Task: estimate the DFT-r2SCAN result for a V_Si-2H complex near the Si2N2O/Si(001) interface (at a depth of 3.5 Å in the Si from interface 1) (remark: one site in one model; a broken-symmetry spin state; an unsure charge correction; not checked against measurements).
Answer: binding energy (positive if bound) relative to 2 separate atoms of interstitial H 8.4 Å into the Si (Fermi level at the VBM of Si) 4.89 eV and binding energy (positive if bound) relative to 2 separate atoms of interstitial H 8.4 Å into the Si (Fermi level at mid-gap of Si) 5.27 eV